Calculated properties

## silicon-I, As_Si-v_Si pair, charge 0, spin 1/2, about Cs symmetry, nucleus: Si with 4 Si at 2.34 to 2.38 Å, 5.91 Å from the atom with the most spin, mean of 2 alike
r2SCAN on HSE06 geometries results
remark: the isotropic part lacks core polarization
isotropic ²⁹Si hyperfine parameter A_iso: -19.7 MHz
silicon-29 dipolar hyperfine coupling constant (A∥ − A_iso)/2: -3.35 MHz